Compound & Symmetry & Case & Functional & avg. 1NN radial relaxation around the defect (+ outward, − inward) [Å] & Maximum atomic displacement in the host lattice [Å] \\
\hline
InGa3Al2N6 & Cm & neutral N vacancy (site 5 of 6), 36-atom cell & LDA & -0.062 & 0.376 \\
layered lithium niobite & - & point defect Li_Nb^{×}, 32-atom supercell & r2SCAN & 0.002 & 0.067 \\
MgCdSSe & Pmm2 & neutral Mg vacancy (site 1 of 3), 24-atom cell & PBEsol & -0.245 & 0.255 \\
ordered Zr0.75Ti1.25N & Amm2, orthorhombic & point defect V_N^{×} (next to 4 Ti and 2 Zr), 24-atom supercell & PBEsol & 0.054 & 0.124 \\
trilithium arsenide & Fm-3m, cubic & point defect V_Li^{×} (next to 4 As and 4 Li), 64-atom supercell & PBE & -0.426 & 0.877 \\
Sr2CaTa3O9 & P4/mmm & neutral O vacancy (site 1 of 4), 30-atom cell & PBEsol & -0.164 & 0.164 \\
tricopper germanide & P-6m2, hexagonal & point defect V_Cu^{×} (next to 12 Cu), 36-atom supercell & PBEsol & -0.020 & 0.063 \\
Mn3NiF8 & P2/m, monoclinic & point defect Ni_Mn^{×} (site 2 of 2), 24-atom supercell & PBEsol & -0.071 & 0.085 \\
ordered Sn1.5Ge0.5SiN4 & Pm, monoclinic & point defect Si_Sn^{×} (site 1 of 3), 28-atom supercell & PBEsol & -0.247 & 0.316 \\
TiNbCo4 & F-43m & neutral Nb vacancy, 24-atom cell & PBEsol & -0.053 & 0.348 \\
Al2PAs & R3m & neutral As vacancy, 28-atom cell & PBEsol & -0.284 & 0.376 \\
ordered TaWS3.5Se0.5 & P3m1, trigonal & point defect Se_S^{×} (site 3 of 7), 36-atom supercell & PBE+D3(BJ) & 0.040 & 0.049 \\
ordered Ga0.375Al0.625As0.5Sb0.5 & P3m1, trigonal & point defect As_Al^{×} (site 2 of 5), 48-atom supercell & PBEsol & 0.106 & 0.188 \\
Ga2AlN2P & Cm, monoclinic & point defect P_Al^{×} (3-fold site), 24-atom supercell & PBEsol & 0.268 & 1.178 \\
rutile hafnium dioxide & - & point defect V_O^{×}, 24-atom supercell & PBE & -0.017 & 0.058 \\
BiSb3Te6 & Cm & neutral Te vacancy (site 6 of 6), 30-atom cell & PBE+D3(BJ) & -0.153 & 0.331 \\
Bi3SbTe6 & Cm, monoclinic & point defect V_Te^{×} (site 2 of 6), 30-atom supercell & PBE+D3(BJ) & -0.154 & 0.363 \\
Hf2Ge & I4/mcm, tetragonal & point defect V_Ge^{×}, biaxially strained by -2% in the (001) plane, cell of 24 atoms & PBE & -0.029 & 0.045 \\
titania-II & Pbcn, orthorhombic & point defect V_O^{×}, 24-atom supercell & PBEsol & 0.108 & 0.261 \\
TaMoCo3Ni3 & Amm2 & neutral Co-on-Mo antisite, 32-atom cell & PBEsol & -0.019 & 0.028 \\
vacancy-ordered double perovskite cesium tin(IV) bromide & Fm-3m, cubic & point defect V_Cs^{×}, 36-atom supercell & PBEsol & 0.040 & 0.041 \\
C54 titanium digermanide & Fddd, orthorhombic & point defect V_Ge^{×}, 36-atom supercell & r2SCAN & -0.054 & 0.225 \\
Pb3S2Se & I4/mmm, tetragonal & point defect V_S^{×}, 30-atom supercell & PBEsol & -0.077 & 0.395 \\
TiReSi & P-62m & neutral Si vacancy (6-fold site), 27-atom cell & r2SCAN & -0.073 & 0.165 \\